Computed values

Mn2TiSnO6 (R3), on the lattice of Mn2ZrSnO6 by GGA-PBE => max. atomic spin moment m<sub>s</sub> 4.396 μ_B
vanadium silver oxide (V<sub>5</sub>Ag<sub>7</sub>O<sub>12</sub>) (C2, No. 5) by PBE+U => max. atomic spin moment m<sub>s</sub> 1.930 μ_B